amorphous InGaZnO4 with a low mass density of 4.75 g cm⁻³, Ga atom (bonded to 4 O; 3.98 Å from the defect) at interstitial H (charge +1; as a hydroxyl; nearest metals Ga at 2.5 Å, Ga at 2.5 Å, Zn at 2.6 Å, In at 2.9 Å and In at 3.2 Å); HSE06 on r2SCAN geometries (remark: such values missed their lab check; a learned potential made the glass; the structure isn't a minimum in HSE06); ⁷¹Ga quadrupole coupling constant (C_Q): 8.3 MHz